First-principles data

DD-r2SCANH with spin-orbit coupling predicts that W3Zn2Rb2O12 (R3) has a computed E_gap of 7.57 eV.
r²SCAN gives Rh2MnP (Fm-3m) a volume per atom of 13.4 Å³/atom.
r²SCAN gives NiTa2B2 (P4/mbm) a volume per atom of 11.1 Å³/atom.
r²SCAN predicts that Ti3VAl2C2 (P3m1) has a ΔH_f of -0.73 eV atom⁻¹.
r²SCAN gives Na2LiAuO2 (Fmmm) a density of 4.90 g/cc, a ΔE vs. competing phases of 37 meV/atom and an energy of cohesion of 3.43 eV atom⁻¹.
r2SCAN+D4 predicts that P4N2H4S4 (P1) has a magnetic moment per atom of 0.00 μB per atom.
a fit to the RPA's screening (on r2SCAN's bands) predicts that SnSe (tin selenide) (R3m) has a screening wave vector of 1.22 Å⁻¹.
r²SCAN gives monoclinic silver(II) oxide an ion-clamped dielectric constant (r²SCAN) of 19.64.
r2SCAN+rVV10 predicts that BaBeO4H4 (I4cm) has a density of 3.61 g/cc, a ΔE vs. competing phases of 40 meV/atom and an energy of cohesion of 4.58 eV atom⁻¹.
r²SCAN gives Pd2NaH2 (P6/mmm) a magnetic moment per atom of 0.00 μB per atom.
r2SCAN+U gives U8O19 (P63/mcm) a shear modulus of 44 GPa and a Young's modulus of 120 GPa.
r2SCAN+U gives Cs4Mn3Br12 (Im-3m) a ΔH_f of -1.50 eV atom⁻¹.